A vacancy–carbon defect pair (VO–CO) in beta-Ga2O3 (charge +1, spin 1/2, on the O site with 3 Ga at a mean 1.91 Å and the O site with 4 Ga at a mean 2.01 Å, about Cs symmetry, nucleus: Ga with 4 O at 1.79 to 2.04 Å, part of the defect, 4.96 Å from the atom with the most spin) was studied in r2SCAN on HSE06 geometries (remark: this charge is never the stable one; the isotropic part lacks core polarization; in a test radical the isotropic part was over 25% off the all-electron value), where its gallium-69 contact hyperfine constant equals 0.12 MHz and its ⁶⁹Ga anisotropic hyperfine parameter b (A∥ = a + 2b) equals 0.14 MHz.

Within DD-PBE0 on HSE06 geometries, Mn on Ga's site in wurtzite GaN [P63mc] (charge -1, spin 5/2, about C3v symmetry, nucleus: Ga with 4 N at 1.90 to 1.96 Å, 3.19 Å from the atom with the most spin, mean of 6 alike) (remark: the isotropic part lacks core polarization) is found to have a gallium-69 contact hyperfine constant of 9.08 MHz and a ⁶⁹Ga anisotropic hyperfine parameter b (A∥ = a + 2b) of 0.56 MHz.

Within DD-PBE0 on HSE06 geometries, Zn on Ga's site in InGaZnO4 [P2/m] (Ga and Zn ordered in rows, charge +1, spin 1, about Cs symmetry, nucleus: Ga with 5 O at 1.85 to 2.15 Å, 1.93 Å from the atom with the most spin, mean of 2 alike) (remark: the isotropic part lacks core polarization) is found to have a gallium-69 contact hyperfine constant of -33.3 MHz and a ⁶⁹Ga anisotropic hyperfine parameter b (A∥ = a + 2b) of 0.48 MHz.

Within DFT-HSE06, a vacancy–nitrogen defect pair (VAs–NAs) in zincblende GaAs (charge 0, spin 1/2, about C1 symmetry, nucleus: Ga with 1 N at 2.07 Å and 2 As at 2.56 Å, with the most spin) (remark: this charge is never the stable one; the isotropic part lacks core polarization) is found to have a gallium-69 contact hyperfine constant of 2354 MHz and a ⁶⁹Ga anisotropic hyperfine parameter b (A∥ = a + 2b) of 64.1 MHz.